EAM (force field) predicts that WPtPd in Imm2 has an atomic volume of 16.1 Å³ per atom.